Calculated properties

Task: estimate the DD-r²SCAN result for interstitial N in monoclinic HfO2 (space group P21/c) (net spin 0 μB at charge -1 and 1 μB at charge -2) (remark: a lower electronic state was found; one charge is never the lowest (negative U); one vibration describes it poorly; from an extrapolated curve; such values missed their lab check).
Answer: Huang–Rhys factor S for relaxation in charge state -2 from the geometry of charge state -1 100

Task: estimate the HSE result for the point defect Si_i in quartz (silicon(IV) oxide) (space group P3_221) (net magnetization 0 μB (q = +4), 1 μB (q = +3), metastable geometry for q = +3) (remark: one charge is never the lowest (negative U); an unsure charge correction; one vibration describes it poorly; such values missed their lab check).
Answer: Huang–Rhys factor S for relaxation in charge state +4 from the geometry of charge state +3 84, ħΩ (charge +4, +4/+3 configuration coordinate) 39 meV and ħΩ (charge +3, +4/+3 configuration coordinate) 22 meV